DFT results

At the PBE level, hexagonal diamond Si [P63/mmc] (at 4 GPa) shows a calculated Eg^dir of 1.108 eV. Experiment gives Si (phase not stated) at ambient pressure a smallest direct gap of 3.4 eV (4 K).
According to PBE, Zn2SSe [P3m1, #156] (+0.8% biaxial strain in the (0001) plane) has a calculated Eg^dir of 1.397 eV.